SrGa2Se4 (Cccm), at 600 K by r2SCAN+rVV10 -> median mean free path (MFP) of heat-conducting phonons 13 nm, κ-weighted median phonon speed 1.9 km s⁻¹, median lifetime of heat-carrying phonons 6.6 ps